DFT results

1. amorphous oxide with a metal composition of In:Ga:Zn = 1:2:1, Ga atom (with a share of the trapped electrons; neighbours O at 1.89, 1.94, 1.95 and 2.07 Å; nearest metal In at 2.75 Å; 1.75 Å from the defect) at an O vacancy (charge 0; the missing O was bonded to 1 In and 2 Ga; nearest metals In at 1.6 Å, Ga at 1.7 Å, Ga at 2.1 Å, Ga at 3.5 Å and Ga at 3.7 Å): DFT-r2SCAN (remark: a learned potential made the glass) gain of s electrons in the atom's sphere (relative to the same atom without the defect) 0.06
2. gas-phase dissociation Si(NMe2)(OMe) → Si(NMe2) + OCH3: r2SCAN-D4//ωB97X-D3(BJ) (remark: not checked against measurements) bond dissociation energy at 0 K 4.30 eV
3. aqueous half-reaction [MoF(OH)3(H2O)2] + e⁻ ⇌ [MoF(OH)3(H2O)2]⁻: r2SCAN-D4/SMD//B3LYP-D4 with no outer waters and a literature proton hydration energy (remark: the same calculation in ωB97M-V/SMD missed its lab check; the method's mean absolute error on like measurements is 0.26 V) standard reduction potential vs SHE -1.33 V
4. monoclinic InGaZnO4 in P2/m, #10, Si(Ga)–V(O) pair, ordered-cation cell, O site, neighbours 1 Ga + 3 In, d_avg = 2.15 Å, M = 1 μB (q = +2), M = 0 μB (q = +1), metastable at q = +1: DFT-HSE06 (remark: one charge is never the lowest (negative U); the pair isn't bound at some charges; such barriers missed their lab check, and real ones can be far lower) classical capture barrier from the configuration-coordinate curves (hole capture at charge +1) 0.74 eV